Calculated properties

When hafnium substituting for titanium (HfTi) in C54 Si₂Ti (25% Hf doping) is calculated with DFT-PBE, the mean density of states in a window of roughly ±0.4 eV centred on EF is 0.351 states/eV per atom.
When Fe2Co3ZnO8 (space group Imm2) is calculated with RPBE, the mean density of states in a window of roughly ±0.4 eV centred on EF is 0.431 states/eV per atom, the near-EF spin polarization is -90.42 % and the largest on-site spin moment is 2.247 μB.
We ran optB88-vdW on a neutral Mo-on-Hf antisite in HfZrWMo3 (space group R3m) (24-atom cell) and found that its mean density of states in a window of roughly ±0.4 eV centred on EF is 0.641 states/eV per atom.
When a neutral N vacancy (next to 3 Hf and 3 Ti) in HfZrTi2N4 (space group R-3m) (32-atom cell) is calculated with DFT-PBE, the mean density of states in a window of roughly ±0.4 eV centred on EF is 0.399 states/eV per atom.
We ran DFT-PBE on NaAgSc2Te2Se2 (space group P4/mmm) and found that its mean density of states in a window of roughly ±0.4 eV centred on EF is 0.291 states/eV per atom and its ΔE_mix vs. P4/mmm NaAgSc₂Te₄ and P4/mmm NaAgSc₂Se₄ is 23.22 meV atom⁻¹.
We ran DFT-PBE on C16 Al₂Cu and found that its mean density of states in a window of roughly ±0.4 eV centred on EF is 0.349 states/eV per atom.
When AsS₆Se₅Ta₆ (space group Cm) (near configuration) is calculated with PBE+D3(BJ), the mean density of states in a window of roughly ±0.4 eV centred on EF is 0.622 states/eV per atom and the pair interaction energy E_int (negative values indicate attraction) is -0.465 eV.
We ran DFT-PBEsol on Mo₂Si₁₀W₃ (space group C2/m) and found that its mean density of states in a window of roughly ±0.4 eV centred on EF is 0.124 states/eV per atom.